Computed values

Formula & Space group & System & Theory & Remark & Result \\
\hline
FeAu$_5$ & C2/m & - & DFT (PBEsol) & - & theoretical band gap 0.00 eV \\
Ti$_3$Fe$_8$Al & R3m & neutral Ti monovacancy (next to 1 Al, 12 Fe and 3 Ti), 36-atom cell, chemical potentials of the pure elements & DFT (PBEsol) & doubtful & formation energy 3.95 eV \\
ScRhNiZn & F-43m & neutral Zn-on-Sc antisite, 32-atom cell & DFT (PBEsol) & - & density of states within about 0.4 eV of the Fermi level 0.397 states/eV per atom \\
ordered Ga$_{0.5}$Al$_{0.5}$N & Pna2$_1$ & (010) surface plane, slab thickness = 9.4 Å & PET-OMAD-S (machine-learned potential) & - & surface energy 2.09 J/m² \\
CaCu$_2$Au$_2$Al$_8$ & C2/m & - & DFT-LDA & - & density of states within about 0.4 eV of the Fermi level 0.243 states/eV per atom \\
Be6NiZn & R-3m & Fe substituting for Be (next to 10 Be, 1 Ni and 3 Zn), 1 in 24 & DFT (PBEsol) & - & density of states within about 0.4 eV of the Fermi level 0.266 states/eV per atom; spin polarisation near the Fermi level -1.83 %; net spin moment of the cell 1.87 μB; largest spin moment on one atom 1.409 μB \\
In2Ga2SSe3 & Pm & sheet, 1 layer & mTASK & doubtful & electron affinity 3.37 eV \\
Pt$_9$In$_2$Bi & P4/mmm & neutral Pt-on-In antisite defect, supercell of 24 atoms & HSE06 hybrid DFT & - & density of states within about 0.4 eV of the Fermi level 0.591 states/eV per atom \\
LiCa$_2$NSe & P4/mmm & neutral Li-on-Ca antisite defect, supercell of 40 atoms & HSE06 hybrid DFT & doubtful & net spin moment of the cell 0.249 μB; largest spin moment on one atom 0.077 μB \\
Na2LaYSe4 & P2/m & neutral Na vacancy (site 2 of 2), 32-atom cell, from the pure elements & MACE-MPA-0 (machine-learned potential) & - & formation energy 2.01 eV \\
Ga$_3$NPSb & Imm2 & (100) surface plane, slab thickness = 3.7 Å & DFT-LDA & - & work function 4.51 eV \\
Ga$_4$BAs$_5$ & R3m & neutral Ga-on-B antisite defect, supercell of 70 atoms & HSE12s & - & theoretical widest gap near the Fermi level 0.801 eV; theoretical gap between filled and empty levels 0.801 eV \\